Task: estimate the PBEsol ΔSCF on r²SCAN+rVV10 geometries result for a surface W atom (bonded to 10 W, and to O of the adsorbate; 0.1 Å above the adsorbate-free surface's top heavy atom; one of 3 alike) beside reacted NO (split into N (on W) and O (on W)) on pristine W(110) (θ = 0.88 nm⁻²) (remark: its lab check passed, but had no case like this; other products may be lower).
Answer: core-level W 4f7/2 binding energy (from the Fermi level, calibrated to one measured line) 31.51 eV and core-level W 4f7/2 binding-energy shift (relative to the substrate's own line) 0.12 eV